| crystal | case | theory | remark | result |
|---|---|---|---|---|
| Si(111), with one H on each top Si atom | etch step (*Si)GeCl3 + H2O(g) → *SiH + GeCl3(OH)(g) (H2O breaking the last Ge-Si back bond), 1.15 nm² cell | HSE06-D3(BJ)//r2SCAN+rVV10 | its k-points omit Γ, so the gap may be too wide | calculated gap of the thin slab with its surface states (before the step) 1.85 eV; highest occupied level of the slab (before the step, relative to vacuum) -5.97 eV; lowest unoccupied level of the slab (before the step, relative to vacuum) -4.12 eV; calculated gap of the thin slab with its surface states (at the transition state) 1.55 eV; calculated gap of the thin slab with its surface states (after the step, with any gaseous product gone) 1.85 eV; highest occupied level of the slab (after the step, with any gaseous product gone, relative to vacuum) -5.27 eV |
| (0001) face of beta-Si3N4 bearing 6.0 fluorine atoms and 6.0 NH groups per square nanometer | etch step (*N)2(*NH)SiF + CH3F(g) → (*N)2SiF2 + *NH(CH3) (CH3F breaking the Si-N back bond (to *NH)), in-plane cell area of 1.50 nm² | HSE06-D3(BJ)//r2SCAN+rVV10 | one edge is a state of the slab's back | calculated gap of the thin slab with its surface states (before the step) 4.98 eV; highest occupied level of the slab (before the step, relative to vacuum) -6.93 eV; lowest unoccupied level of the slab (before the step, relative to vacuum) -1.95 eV; calculated gap of the thin slab with its surface states (with the products adsorbed) 4.97 eV |